Simulation summary

Within hybrid DFT (HSE06), a (10-10)-oriented surface of 2H-SiC (8.0 Å film, hydrogen-capped) is found to have a computed E_gap of 3.94 eV. Experiment gives bulk SiC (2H, P63mc) a band gap of 3.2 eV. Within GW (G0W0 from PBEsol), HfCl4 (P2/c) is found to have a computed E_gap of 6.44 eV.